DFT results

Task: estimate the HSE06 result for Al incorporated on the Ge sublattice complexed with Y incorporated on the Ge sublattice in alpha-quartz germanium dioxide (P3<sub>1</sub>21) (lowest-energy configuration for each charge state) (remark: not checked against measurements).
Answer: relaxation volume (charge -1, Fermi level at the valence band top) 28.2 Å³ and relaxation volume (charge -1, Fermi level at the conduction band bottom) 19.2 Å³

Q: What does r2SCAN give for Mo on Ga's site in zinc-blende GaAs (F-43m) (in its lowest form at each charge)?
A: The relaxation volume (charge +1, Fermi level at the valence band top) is 5.4 Å³, the relaxation volume (charge +1, Fermi level at the conduction band bottom) is 23.1 Å³, the slope of the formation energy with tensile biaxial strain in the (001) plane (charge +1, Fermi level at the valence band top) is -28 meV/% and the slope of the formation energy with tensile strain under uniaxial stress along [110] (charge +1, Fermi level at the valence band top) is -14 meV/%.

Q: What does r2SCAN give for Ge incorporated on the Zr sublattice complexed with a vacant Zr site in rock-salt zirconium nitride (at the global minimum of its migration energy profile) (remark: a rival form or path lies close; not checked against measurements)?
A: The relaxation volume is -1.7 Å³.

Task: estimate the r2SCAN result for Be incorporated on the B sublattice complexed with a vacant N site in c-boron nitride (lowest-energy configuration for each charge state) (remark: not checked against measurements).
Answer: relaxation volume (charge +2, Fermi level at the valence band top) 6.1 Å³, relaxation volume (charge +2, Fermi level at the conduction band bottom) 7.2 Å³, slope of the formation energy with tensile biaxial strain in the (001) plane (charge +2, Fermi level at the valence band top) -236 meV/%, slope of the formation energy with tensile strain under uniaxial stress along [110] (charge +2, Fermi level at the valence band top, minimum over orientations) -156 meV/% and slope of the formation energy with tensile strain under uniaxial stress along [110] (charge +2, Fermi level at the valence band top, maximum over orientations) -81 meV/%

Task: estimate the r2SCAN result for Be incorporated on the Ga sublattice complexed with Fe incorporated on the Ga sublattice in gallium nitride (lowest-energy configuration for each charge state) (remark: not checked against measurements).
Answer: relaxation volume (charge -1, Fermi level at the valence band top) -6.2 Å³, relaxation volume (charge -1, Fermi level at the conduction band bottom) -11.9 Å³, slope of the formation energy with tensile biaxial strain in the (001) plane (charge -1, Fermi level at the valence band top) 143 meV/%, slope of the formation energy with tensile strain under uniaxial stress along [100] (charge -1, Fermi level at the valence band top, minimum over orientations) 47 meV/% and slope of the formation energy with tensile strain under uniaxial stress along [100] (charge -1, Fermi level at the valence band top, maximum over orientations) 51 meV/%

Q: What does r2SCAN give for N incorporated on the O sublattice complexed with Ti incorporated on the In sublattice in bixbyite indium oxide (Ia-3) (lowest-energy configuration for each charge state) (remark: not checked against measurements)?
A: The relaxation volume (charge 0) is -6.4 Å³, the slope of the formation energy with tensile biaxial strain in the (001) plane (charge 0, minimum over orientations) is 60 meV/%, the slope of the formation energy with tensile biaxial strain in the (001) plane (charge 0, maximum over orientations) is 73 meV/%, the slope of the formation energy with tensile strain under uniaxial stress along [110] (charge 0, minimum over orientations) is 16 meV/% and the slope of the formation energy with tensile strain under uniaxial stress along [110] (charge 0, maximum over orientations) is 28 meV/%.

Q: What does HSE06 give for interstitial Ta in monoclinic ZrO2 (P21/c) (in the lowest form on its migration path) (remark: a rival form or path lies close; not checked against measurements)?
A: The relaxation volume (charge +2, Fermi level at the valence band top) is 15.6 Å³ and the relaxation volume (charge +2, Fermi level at the conduction band bottom) is 14.5 Å³.

Task: estimate the DD-r2SCAN result for N on O's site next to Sn on Ga's site in β-Ga2O3 (C2/m) (in its lowest form at each charge) (remark: not checked against measurements).
Answer: relaxation volume (charge +1, Fermi level at the valence band top) 8.2 Å³ and relaxation volume (charge +1, Fermi level at the conduction band bottom) 15.4 Å³